With r2SCAN meta-GGA, we obtain for Ir replacing Nb (Ir_Nb) in ferroelectric LiNbO3 a distance from the Ir atom to its nearest neighbour, O (charge -2) of 2.02 Å and a displacement of the Ir atom from the lattice site (charge -2) of 0.17 Å. Calculations on the band of the bend of CH bonded to two C and Rh (the 5th highest in wavenumber of 6 such; 2 modes per cell) at the reacting site before the step C5H5* + H* → CpH (earlier: CpH dissociates at a bond to H) on pristine Rh(111) (1.0 nm² cell) with r2SCAN+rVV10 (remark: not checked against measurements) yield an infrared intensity (per cell, field normal to the surface) of 0.2 km/mol. With HSE06 ΔSCF on r2SCAN+rVV10 geometries, we obtain for a surface In atom (bonded to 3 P, and to O of the adsorbate; 0.5 Å below the adsorbate-free surface's top heavy atom; one of 2 alike) beside intact adsorbed MoO2Cl2 on clean InP(110) (coverage 0.68 per nm²) (remark: its lab check passed, but had no case like this) a core-level In 3d5/2 binding-energy shift (relative to the substrate's own line) of 0.07 eV. With DLPNO-CCSD(T)/CBS//B3LYP-D4 plus ωB97M-V/SMD solvation, we obtain for aqueous-phase hydrolysis of the Si–C linkage in Si(OH)F2-CH3, a cluster mimicking a low-dielectric-constant organosilicate, with the assistance of NH3 (3 further explicit waters, etchant at 1 mol/L, associative path) (remark: this method missed its lab check; the change with temperature is unreliable) a log10 of the Eyring rate per bond in s⁻¹ (80 °C, 1 mol/L of etchant) of -12.3. Calculations on a complex of Zr replacing Hf and Si replacing Hf (Zr_Hf–Si_Hf) in baddeleyite-type HfO2 (charge -1, spin 1/2, about C1 symmetry, nucleus: Si with 3 O at 1.67 to 1.70 Å, part of the defect and with the most spin) with r2SCAN on HSE06 geometries yield a net spin on the atom (in its Voronoi cell) of 0.611 electrons. With r2SCAN meta-GGA, we obtain for near-interfacial oxygen vacancy in the HfO2/GaN(0001) system (0.8 Å into the amorphous HfO2 from interface 1, the Ga face, (0001), of GaN against HfO2, at a site bonded to 1 Ga + 2 Hf) (remark: one site in one model; shallow levels aren't counted; includes a wider rearrangement of the stack; a lower structure may be missing) a stable charge with the Fermi level at the VBM of GaN of 2 e and a stable charge with the Fermi level at the CBM of GaN of 0.00 e. Calculations on an O atom (bonded to 3 In; 2.99 Å from the defect) at an O vacancy holding one H (charge -1; as H on metal; the missing O was bonded to 3 Ga; nearest metals Ga at 1.6 Å, Ga at 2.1 Å, Ga at 2.9 Å, In at 3.1 Å and In at 3.4 Å) in amorphous oxide of In and Ga in the atomic ratio 1:2 with r2SCAN meta-GGA (remark: not checked against measurements; a learned potential made the glass; metals trap two of the electrons, and in HSE06 such forms are almost never as stable as charge +1; includes a lasting rearrangement of the glass; without the cell's charged background, about 0.2 eV higher per unit of positive charge; with the core hole its sign may differ) yield an initial-state O 1s binding-energy shift (relative to its element's mean in the defect-free film) of -0.43 eV and an initial-state O 1s binding-energy shift (relative to the same atom without the defect) of -0.13 eV. Calculations on a C atom (in C2H5; bonded to 2 H and C, and to Al of the surface) of reacted GaEt3 (split into C4H10Ga (on Al and N) and C2H5 (on Al)) on clean AlN(10-10) (coverage 1.08 per nm²) with HSE06 ΔSCF on r2SCAN+rVV10 geometries (remark: its lab check passed, but had no case like this; other products may be lower) yield a core-level C 1s binding energy (from the vacuum level of the adsorbate-free surface, calibrated to one measured line) of 287.71 eV. Calculations on tetragonal (P42/nmc) HfO2 with Ba on 6.25% of the cation sites and Nb on 12.5% of the cation sites (stress-free, one quasi-random Hf26Nb4Ba2O64 cell) with DFT (PBEsol) (remark: the same calculation in r2SCAN+rVV10 missed its lab check; the tetragonal cell is distorted, and is tetragonal only on average) yield an energy relative to the polar Pca21 phase of 10.3 meV per formula unit. With B3LYP-D4/C-PCM, we obtain for the second transition state in the aqueous cleavage of the Si-N bond of Si(NH2)2(OH)-NHSiH3 (a cluster model of silicon nitride) by HF (2 further explicit waters, etchant at 1 mol/L, associative path; at this point: H transfer) a Si-N distance (bond to the leaving group) of 1.738 Å and a magnitude of the imaginary frequency of 64 cm-1. With rev-vdW-DF2, we obtain for MoO2(C5H7O2)2 on the Mo(321) surface precovered with 5.4 Si per nm² (1.67 nm² cell, acac: acetylacetonate) a net Bader charge on the adsorbate of -1.65 e, a work function change on adsorption of -0.97 eV and a highest harmonic wavenumber of the adsorbate of 3126 cm-1. Calculations on an ordered monolayer of the thiol C6HF5S (R-SH → RS* + ½ H2, R = pentafluorophenyl) on clean tungsten (110) surface (4.04 molecules per nm², 2 per cell) with optB88-vdW on rev-vdW-DF2 geometries (remark: not checked against measurements) yield a reaction energy per molecule (from the uncoated surface and the gas, negative if favourable) of -2.69 eV. Calculations on an O atom (bonded to 2 In and 1 Ga; 2.32 Å from the defect) at interstitial H (charge -1; as H on metal; nearest metals Ga at 1.7 Å, Zn at 1.7 Å, Ga at 2.4 Å, In at 2.9 Å and In at 2.9 Å) in amorphous In-Ga-Zn oxide (In:Ga:Zn = 3:2:1) with r2SCAN meta-GGA (remark: such values missed their lab check; a learned potential made the glass; usually not the lowest form at this charge) yield a quadrupole coupling C_Q of ¹⁷O of 5.66 MHz and a field-gradient asymmetry η of 0.78. With HSE06 on r2SCAN geometries, we obtain for a Ga atom (neighbours O at 1.85, 1.90 and 1.98 Å; H at 1.57 Å; nearest metal Ga at 3.10 Å; 1.57 Å from the defect) at interstitial H (charge -1; as H on metal; nearest metals Ga at 1.6 Å, In at 2.5 Å, In at 2.8 Å, In at 3.0 Å and Ga at 3.2 Å) in amorphous oxide of In and Ga in the atomic ratio 2:1 (remark: such values missed their lab check; a learned potential made the glass; usually not the lowest form at this charge; the sign means little, as η is near 1) a quadrupole coupling C_Q of ⁷¹Ga of 22.4 MHz and a field-gradient asymmetry η of 0.99. Calculations on tetragonal TaAl3 (space group No. 139) (D022 structure, in hydrostatic tension) with r2SCAN meta-GGA yield a shortest Ta-Al distance (among the unstrained crystal's neighbours, at the highest stress) of 3.12 Å, a longest Ta-Al distance (among the unstrained crystal's neighbours, at the highest stress) of 3.33 Å, a shortest Al-Al distance (among the unstrained crystal's neighbours, at the highest stress) of 3.12 Å and a longest Al-Al distance (among the unstrained crystal's neighbours, at the highest stress) of 3.33 Å. Calculations on a Hf atom (bonded to 6 O at 2.01 to 2.23 Å; 2.2 Å from the defect's centre; 4.0 Å into the monoclinic HfO2 from the interface) at an O vacancy (charge 0; 2.5 Å into the monoclinic HfO2 from the interface) in a stack of amorphous SiO2 with a monoclinic HfO2(001) overlayer with PBEsol ΔSCF on HSE06 geometries (remark: atoms' shifts narrowly missed their lab check; one small model of the interface; the frozen core made Hf's shifts 21% too large in test molecules) yield a core-level Hf 4f binding-energy shift (relative to the same atom without the defect) of -0.53 eV, an initial-state part of the Hf 4f shift (relative to the same atom without the defect) of -0.23 eV and a final-state (screening) part of the Hf 4f shift (relative to the same atom without the defect) of -0.30 eV. Calculations on the reaction ZrCl4(g) + 2 SiH4(g) → ZrSi2(s) + 2 H2(g) + 4 HCl(g) with RPBE//rev-vdW-DF2 (remark: this method missed its lab check, putting depositions too far uphill) yield an electronic reaction energy of 3.60 eV, a reaction free energy with each gas at 1 bar (200 °C) of 1.94 eV, a reaction free energy with each gas at 1 bar (300 °C) of 1.61 eV and a reaction free energy with each gas at 1 bar (400 °C) of 1.28 eV. With DFT (PBEsol), we obtain for the band of the umbrella of CH3 bonded to N (mixed with the antisymmetric deformation of CH3 bonded to N; one mode per cell) at the reacting site after the step SiMe3(NMe2) → SiMe3* + NMe2* on bare β-Si3N4(0001) (1.5 nm² cell) (remark: such values missed their lab check in r2SCAN+rVV10; the product may have lower forms) a harmonic wavenumber of 1400 cm-1. With r2SCAN+rVV10, we obtain for Ti(NMe2)4 adsorbed on bare Si0.5Ge0.5(100), with buckled dimers (p(2×2)) (coverage 0.82 per nm², intact) (remark: partly dissociated, with a bond stretched by over 18%; one random arrangement of the alloy) a deformation energy of the surface of 0.84 eV, a deformation energy of the adsorbate of 3.18 eV, an interaction energy of the deformed adsorbate and surface of -7.37 eV and a nonlocal dispersion term of the adsorption energy of -0.86 eV. Calculations on the polar Pca2₁ phase of HfO2 with 6.25 cat.% Y and 6.25 cat.% Ta ((001) film at +2% biaxial strain, one quasi-random Hf28Y2Ta2O64 cell, uniform polarization reversal with the polar and spacer layers swapping roles) with HSE06 on r2SCAN+rVV10 geometries (remark: not checked against measurements; the path passes a structure below both polar states; may be too low, as this method's own top may lie elsewhere) yield a switching barrier of 5.5 meV per formula unit. With HSE06 hybrid DFT, we obtain for a complex of an interstitial Be atom and Li replacing Ga (Be_i–Li_Ga) in GaN (net spin 1 μB at charge +1 and 0 μB at charge 0) (remark: it has rearranged away from the named sites; the same atoms are lower as another defect) a transition level above valence band (+1/0) of 0.23 eV and a transition level below conduction band (+1/0) of 2.99 eV. Calculations on Ir on Mg's site in MgZn3Se4 (space group P-43m) (an ordered alloy) with DD-RSH-CAM (remark: spin-orbit coupling matters here, and is left out; less sure for a partly filled d or f shell; a charge may not be stable) yield a transition level above valence band (+3/+2) of 0.07 eV and a transition level below conduction band (+3/+2) of 3.30 eV. With RPBE on r2SCAN geometries, we obtain for Cd diffusion via vacancies in cubic Al3Sc (space group No. 221) (on Al's site, paired with a vacancy of Al) (remark: not checked against measurements) a solute-vacancy binding energy (positive if they attract) of 0.03 eV. With rev-vdW-DF2, we obtain for the reaction Ir(MeCp)* → Ir(cyclo[C(CH2)CHCHCHCH])* + H* on Ir(100) (remark: this method missed its lab check; the barrier may be too low, as DFT didn't follow the whole path) an activation barrier from the adsorbed reactant of 0.58 eV. Calculations on an In atom (with a share of the trapped electrons; neighbours O at 2.10, 2.42, 2.48, 2.49 and 2.56 Å; nearest metal Zn at 2.52 Å; 2.66 Å from the defect) at interstitial H (charge -1; as a hydroxyl; nearest metals Zn at 2.3 Å, Zn at 2.6 Å, In at 2.7 Å, In at 2.9 Å and In at 2.9 Å) in amorphous InGaZnO_x (In/Ga/Zn molar ratio 5/1/6) with HSE06 ΔSCF on r2SCAN geometries (remark: not checked against measurements; a learned potential made the glass; it may ionize in a larger cell; metals trap two of the electrons, and in HSE06 such forms are almost never as stable as charge +1; includes a lasting rearrangement of the glass; without the cell's charged background, about 0.2 eV higher per unit of positive charge) yield a core-level In 3d binding-energy shift (relative to its element's mean in the defect-free film) of -0.26 eV. Calculations on a freestanding HfO2 membrane with (-111) faces and 6 cation layers, derived from the monoclinic P21/c polymorph (with 2 H2O taken up on each face, doped with 2 Al for Hf and 1 O vacancy per 44 Å² cell, dopants in the middle layers) with LDA on r2SCAN+rVV10 geometries (remark: not checked against measurements) yield a solution energy (taking up corundum and giving off monoclinic HfO2) of 1.564 eV per Al. With RPBE, we obtain for diffusion of the interstitial O along the coincidence interface of IrAl(110) with O-terminated α-quartz SiO2(0001) (matched at 10:6 surface cells, rotated by 0°, SiO2 strained by 1.4% and -0.6%) (remark: the same calculation in r2SCAN missed its lab check; an idealized interface; metastable, as the host can rebuild around the defect) a segregation energy from the same defect in bulk IrAl (negative if bound) of -3.34 eV. With PBEsol + non-self-consistent spin-orbit coupling on rescaled r2SCAN geometries, we obtain for a free-standing 1.41 nm thick (100) film of cubic Mo3Si (space group No. 223) (11 atomic layers, both faces Mo/Si-terminated, 300 K, current along the more conductive in-plane <100> axis) (remark: not checked against measurements) a ballistic conductance per width of 12.9 G₀/nm, a ballistic conductance per cross-sectional area of 0.714 ×10¹⁵ S/m², a ratio to the bulk's ballistic conductance per area of 0.888 and a ratio to the bulk's conductivity (at the same constant relaxation time) of 0.538. With ωB97M-V/SMD//B3LYP-D4, we obtain for hydrolytic cleavage of the tin–oxygen bond of the SnO2 model compound Sn(OH)3-OSn(OH)3 by H3O⁺ in aqueous acid (3 further explicit waters, etchant at 1 mol/L, hydrolysis) (remark: this method missed its lab check; the change with temperature is unreliable; the metal has fewer neighbors than in many solids, so may react far more easily than its film; the metal may hold too few waters; ωB97M-V's barriers on metals are below measured ones; forms with a further bridge, which can be much lower, were left out) a Gibbs energy barrier at 80 °C (largest rise from the reactants or any minimum reached first) of 50.1 kJ/mol, a log10 of the Eyring rate per bond in s⁻¹ (80 °C, 1 mol/L of etchant) of 5.5, a Gibbs energy barrier at 160 °C (largest rise from the reactants or any minimum reached first) of 52.1 kJ/mol and a log10 of the Eyring rate per bond in s⁻¹ (160 °C, 1 mol/L of etchant) of 6.7. With r2SCAN on HSE06 geometries, we obtain for Al on Si's site next to Au on Si's site in diamond cubic Si (space group Fd-3m) (charge 0, spin 1, about C3v symmetry, nucleus: Si with 3 Si at 2.34 to 2.37 Å and 1 Al at 2.43 Å, 4.05 Å from the atom with the most spin, mean of 3 alike) (remark: the ground state is unsure) a net spin on the atom (in its Voronoi cell) of 0.036 electrons. With rev-vdW-DF2, we obtain for an ordered monolayer of the alcohol C10H5F17O (R-OH → RO* + ½ H2, R = 1H,1H,2H,2H-perfluorodecyl) on bare Co(0001) (2.72 molecules per nm², 1 per cell) (remark: this kind of calculation missed its lab check) a monolayer thickness (from the uncoated surface's top atom to the molecules', not counting H) of 11.8 Å. With harmonic transition-state theory on rev-vdW-DF2, we obtain for the reaction AlCpCl2* → AlCpCl* + Cl* on Al-terminated Ni2Al3(10-11) (remark: this method missed its lab check on barriers) a log10 of the forward rate constant in s⁻¹ (200 °C) of 8.2, a log10 of the forward rate constant in s⁻¹ (300 °C) of 8.7, a log10 of the forward rate constant in s⁻¹ (400 °C) of 9.1, a log10 of the backward rate constant in s⁻¹ (300 °C, per site at unit coverages) of 8.6 and a log10 of the reaction probability per collision from the gas (300 °C) of 0.0.